First-principles data

Within r2SCAN, from the optical spectrum, Nd2BiO2 [I4/mmm] is found to have a plasma energy of the free electrons of 4.41 eV.
CsHgP [Cmcm] was studied in r2SCAN+rVV10, where its formation energy equals -0.4 eV per atom.
ZnSiSb2 [I-42d] (carriers: holes) was studied in full matrix elements in PBEsol, on HSE06's bands, where its hole mobility from full matrix elements equals 1400 cm²/(V s).
F6SiZn [R-3] was studied in DFT-HSE06, where its theoretical least direct gap equals 8.78 eV.
Within r2SCAN+U, F4Li2Mn [P4122] is found to have a theoretical band gap of 4.2 eV.
Within DFT-r2SCAN, Sc2O2S [P63/mmc] is found to have a density of 3.77 g/cm³.
Within DD-RSH-CAM with spin-orbit coupling, Ca7Ge6La2O34Pb6Si3 [P-6] is found to have a theoretical excess of the least direct gap over the band gap by DD-RSH-CAM of 0.00 eV.
Pt4AsTe2 [R3m] was studied in r2SCAN+D4, where its density equals 12.57 g/cm³, its energy above competing phases equals 60 meV/atom and its states at Fermi level equals 0.41 per eV per atom.
Within DFT-r2SCAN, CaCsI4Na [Pnma] is found to have a bulk modulus of 12 GPa.
the AgCs3 (101) surface [P21/m] was studied in DFT-r2SCAN, where its surface energy equals 0.1 J/m².
Within DD-r2SCANH with spin-orbit coupling, AsGeO6Y [P-31c] is found to have an excess of the least direct gap over the band gap by DD-r2SCANH of 0.14 eV.
Mo3N4Ta3 [P4mm] was studied in r2SCAN, intrinsic part, bands filled at 300 K (remark: two meshes differ by 20), where its spin Hall conductivity in r2SCAN with the spin along its own flow equals 10 ħ/e S/cm.